First-principles data

Compound; System; Method; Remark; Quadrupole coupling C_Q of ¹⁷O [MHz]; Field-gradient asymmetry η
low-density amorphous InGaZnO4 (4.75 g/cm³); "O atom (bonded to 1 In, 1 Ga and 1 Zn; 3.42 Å from the defect) at an O vacancy (charge +2; the missing O was bonded to 1 Ga and 2 Zn; nearest metals Ga at 2.5 Å, Zn at 2.8 Å, Zn at 2.9 Å, In at 3.0 Å and Ga at 3.7 Å)"; r2SCAN; "such values missed their lab check; a learned potential made the glass"; 4.88; 0.56